First-principles data

1. Ir2PtNiAl4 intermetallic (P4mm, #99), Co-on-Ir substitution (8-fold site), on 1 of 8 sublattice sites: r²SCAN mean density of states in a window of roughly ±0.4 eV centred on EF 0.294 states/eV per atom
2. RuPt4Pd3 intermetallic (I4/mmm, #139), neutral Pd-on-Ru antisite, periodic cell with 32 atoms: r2SCAN+SOC mean density of states in a window of roughly ±0.4 eV centred on EF 1.335 states/eV per atom
3. AuCu4Mg3Zn intermetallic (Fmm2, #42): HSE06 mean density of states in a window of roughly ±0.4 eV centred on EF 0.245 states/eV per atom, E_mix (ref. AuCu4Zn4 and AuCu4Mg4, both I4/mmm) -9.772 meV per atom
4. barium silver gold arsenide Ba2AgAuAs2 (P-6m2, #187), neutral Au vacancy, periodic cell with 24 atoms: PBEsol mean density of states in a window of roughly ±0.4 eV centred on EF 0.207 states/eV per atom
5. ordered Sn0.3125Ge0.5625Si0.125 (Cm, #8), neutral Sn vacancy (site 2 of 5), periodic cell with 48 atoms: HSE06 mean density of states in a window of roughly ±0.4 eV centred on EF 0.136 states/eV per atom
6. scandium boride ScB4 (P4/mbm, #127), Nb-on-Sc substitution, on 1 of 8 sublattice sites: PBEsol mean density of states in a window of roughly ±0.4 eV centred on EF 0.151 states/eV per atom
7. TiTaCo2Al4 intermetallic (Pmm2, #25), neutral Co-on-Ta antisite, periodic cell with 32 atoms: HSE06 mean density of states in a window of roughly ±0.4 eV centred on EF 0.325 states/eV per atom
8. Hf3Nb2Mo3C4 (P3m1), Ta substituting for Nb (next to 3 Hf, 3 Mo and 6 Nb), 25% Ta: vdW-DF2 mean density of states in a window of roughly ±0.4 eV centred on EF 0.722 states/eV per atom
9. tantalum molybdenum aluminum nitride Ta2MoAlN2 (P2_1/m, #11), neutral Mo vacancy, periodic cell with 24 atoms: HSE06 mean density of states in a window of roughly ±0.4 eV centred on EF 0.209 states/eV per atom
10. Ag7Al intermetallic (Pmmm, #47), Au-on-Ag substitution (site 3 of 4), on 1 of 28 sublattice sites: PBEsol mean density of states in a window of roughly ±0.4 eV centred on EF 0.272 states/eV per atom
11. Ca2Au4AgGa3 intermetallic (P-4m2, #115): N12 mean density of states in a window of roughly ±0.4 eV centred on EF 0.408 states/eV per atom
12. Zr4V2C3N3 (P3m1, #156), neutral N vacancy (next to 6 V), periodic cell with 36 atoms: AM05 mean density of states in a window of roughly ±0.4 eV centred on EF 0.453 states/eV per atom, spin polarization P close to the Fermi level 16.01 %, total spin moment per cell 2.814 μB, maximum atom-resolved spin moment 0.785 μB